First-principles data

We ran PBEsol ΔSCF on r²SCAN+rVV10 geometries on a surface Hf atom (bonded to 4 O and 2 H; 0.9 Å below the adsorbate-free surface's top heavy atom) beside reacted SiH3(NiPr2) (split into C6H16NSi (on Hf and O) and H (on Hf)) on clean (001)-oriented monoclinic HfO2 surface (adsorption density 0.95 nm⁻²) (remark: its lab check passed, but had no case like this; the surface is metastable, as it has a lower form; other products may be lower; less sure for a transition metal in a compound) and found that its Hf 4f7/2 CLS relative to the substrate component is -0.13 eV.